{"compound": "Hf2TiN", "space_group": "Immm", "method": "GGA-PBEsol", "ΔE_f [eV/atom]": -1.01}
{"compound": "HfPdAu2", "space_group": "Pmmn", "system": "(001) surface", "method": "RPBE", "remark": "on (001), O next to Hf, H to Hf and Pd", "RPBE activation energy for H2O dissociation from the gas phase [eV]": 0.22, "dissociation barrier of adsorbed H2O (RPBE) [eV]": 0.61, "RPBE transition-state energy for H2O dissociation [eV]": 0.22}
{"compound": "Zr5Co4Ni", "space_group": "Cmcm", "method": "r2SCAN meta-GGA", "atomic volume [Å3/atom]": 16.4}
{"compound": "Sr9Cu2Zn4O14", "space_group": "C2/m", "method": "r2SCAN meta-GGA", "density ρ [g/cm³]": 5.21, "signed distance to the hull of all other phases (positive above) [meV per atom]": 2, "crystal binding energy relative to isolated atoms [eV/atom]": 4.77}
{"compound": "BaSb2", "space_group": "P21/m", "method": "r2SCAN+rVV10", "modulus of rigidity [GPa]": 18, "elastic modulus (E) [GPa]": 45}
{"compound": "La2Ga2Ge", "space_group": "Cmcm", "method": "r2SCAN meta-GGA", "atomic volume [Å3/atom]": 25.0}
{"compound": "monoclinic NaNiO2", "method": "GGA-PBEsol", "net spin moment [μ_B/atom]": 0.00}
{"compound": "luzonite Ga3AlAs4", "space_group": "P-43m", "method": "r2SCAN+rVV10", "modulus of rigidity [GPa]": 47, "elastic modulus (E) [GPa]": 116}
{"compound": "Sr9Sn3O2", "space_group": "P-3m1", "method": "r2SCAN+rVV10", "density ρ [g/cm³]": 4.64, "signed distance to the hull of all other phases (positive above) [meV per atom]": 47, "crystal binding energy relative to isolated atoms [eV/atom]": 3.76}
{"compound": "CoTiO3", "space_group": "R32", "method": "r2SCAN meta-GGA", "net spin moment [μ_B/atom]": 0.00}
{"compound": "ZrAl3-type Pd3In", "system": "(114) slab", "method": "RPBE", "remark": "on (114), with the saddle 0.12 eV below the gas", "RPBE activation energy for H2S dissociation from the gas phase [eV]": 0.00}
{"compound": "Ba2Ag2Sn", "space_group": "Immm", "method": "r2SCAN meta-GGA", "atomic volume [Å3/atom]": 31.1}
{"compound": "Sr2(O2)F2", "space_group": "C2/m", "method": "the study of doping limits (r2SCAN, against HSE06's band edges)", "n-type pinning energy below the CBM [eV]": 3.34, "p-type doping limit relative to the valence band maximum [eV]": 0.17}
{"compound": "La3Pt4Zn4", "space_group": "Immm", "system": "(114) slab", "method": "r2SCAN meta-GGA", "surface energy [J/m2]": 1.06}
{"compound": "LiZn2GaSe4", "space_group": "I-42m", "system": "(110) slab, atoms: as cut", "method": "r2SCAN+rVV10", "IE (semilocal DFT) [eV]": 5.59, "electron affinity χ from a semilocal functional [eV]": 3.34}
{"compound": "Fe2(C2O4)(HPO4)2·2H2O", "space_group": "P-1", "method": "r2SCAN+rVV10", "density ρ [g/cm³]": 2.70, "signed distance to the hull of all other phases (positive above) [meV per atom]": 26, "crystal binding energy relative to isolated atoms [eV/atom]": 4.91}